HfV2O7 (space group Pa-3) / DFT-r2SCAN / electron effective mass for density of states calculations: 2.1 m_e / Nc at room temperature: 7.7e+19 cm^-3 / energy separation to the next conduction band: 0.00 eV / hole mass: 6.6 m_e / valence-band density-of-states effective mass: 14 m_e / effective DOS Nv (T = 300 K): 1.3e+21 cm^-3
CsK2MnCl5 (space group I4/mcm) / r2SCAN+U+rVV10 / mean atoms-in-molecules (AIM) basin volume for Cs: 36.1 Å3 / mean atoms-in-molecules (AIM) basin volume for K: 20.8 Å3 / mean atoms-in-molecules (AIM) basin volume for Mn: 13.8 Å3 / mean atoms-in-molecules (AIM) basin volume for Cl: 33.9 Å3
Fe2Ni8Al (space group C2/m) / DFT-r2SCAN / μ_0M_s: 1.00 T / spin polarisation at the Fermi level: -53 %
HgC10N2H8Br2 (space group Cmmm) / r2SCAN+rVV10 / ρ: 3.02 g/cm³
CoPSe (space group Pca2_1) / DFT-r2SCAN / occupation n_3d per Co atom: 7.9 / normalized first moment of the occupied Co 3d projected density of states about the VBM: -1.50 eV / occupation n_3p per P atom: 3.4 / normalized first moment of the occupied P 3p projected density of states about the VBM: -3.48 eV / occupation n_4p per Se atom: 4.3 / normalized first moment of the occupied Se 4p projected density of states about the VBM: -3.83 eV
Ce2Ni2Sn (space group Immm) / DFT-r2SCAN / cell volume per atom: 21.1 Å³/atom
Tl2BaCr2O8 (space group R-3m) / DFT-r2SCAN / occupation n_3d per Cr atom: 3.9 / normalized first moment of the occupied Cr 3d projected density of states about the VBM: -3.87 eV / occupation n_2p per O atom: 4.7 / normalized first moment of the occupied O 2p projected density of states about the VBM: -2.32 eV
Cs2Ac2IrO7 (space group R-3c) / DFT-r2SCAN / shortest Ir–O bond length: 1.94 angstrom / shortest Ac–O bond length: 2.43 angstrom / shortest Cs–O bond length: 2.95 angstrom
BaLaMgTaO6 (space group F-43m) / DFT-r2SCAN / ρ: 7.35 g/cm³
Li4Ba3Si2N6 (space group C2/m) / DFT-r2SCAN / electric field gradient Vzz at Li: 0.31 ×10²¹ V/m² / Li quadrupolar asymmetry parameter ηQ: 0.07 / magnitude of e²qQ/h at the Li site: 0.301 MHz / highest-frequency Li NQR line: 0.151 MHz / electric field gradient Vzz at Si: 4.11 ×10²¹ V/m² / Si quadrupolar asymmetry parameter ηQ: 0.50
Mn2IrSi (space group I-4m2) / DFT-r2SCAN / compression modulus: 165 GPa
Y2Te5O13 (space group P-1) / r2SCAN+rVV10 / electron band mass: 1.30 m_e
Ti2VPtC (space group P4/mmm) / DFT-r2SCAN / unscreened Drude plasma energy: 3.47 eV / minimum principal-axis bare plasma energy ħω_p,min: 2.80 eV / lowest plasmon frequency: 11.06 eV / αs (opaque sample): 47 % / light transmittance τv of a 10 nm layer: 21 % / width of the hyperbolic frequency range: 0.00 eV
CuZn2IrO6 (space group P2_1/c) / DFT-r2SCAN / energy above hull (E_hull): 66 meV per atom / cohesion energy: 4.15 eV/atom / ρ: 7.66 g/cm³ / energy of formation including the spin-orbit interaction: -1.057 eV/atom / cohesive energy including spin-orbit coupling: 4.08 eV/atom
C18H28CuN6O10 (space group P-1) / r2SCAN+rVV10 / occupation n_2p per N atom: 3.3 / normalized first moment of the occupied N 2p projected density of states about the VBM: -6.80 eV / occupation n_1s per H atom: 0.6 / normalized first moment of the occupied H 1s projected density of states about the VBM: -7.02 eV / occupation n_3d per Cu atom: 9.3 / normalized first moment of the occupied Cu 3d projected density of states about the VBM: -2.16 eV
BiSn2S4 (space group R-3m) / r2SCAN+rVV10 / L*: 73 / CIELAB a* (+ red, − green): -4 / CIELAB b*: 0.00 / chroma in the CIE L*a*b* colour space: 4